## Sr6In2N in Fm-3m
DFT (r2SCAN) results
d_NN(Sr–N): 2.55 Å
d_NN(Sr–In): 3.80 Å

## Ag3Sc3AlS8 in R-3m
DFT (r2SCAN) results
cell volume per atom: 20 A^3/atom